Calculated properties

crystal  symmetry  system  functional  calculated band gap [eV]
orthorhombic ordered LaAu$_2$ZnAl$_{0.5}$Ga$_{0.5}$  C222  applied [100]–[010] shear of +1.8%  optB88-vdW  0.00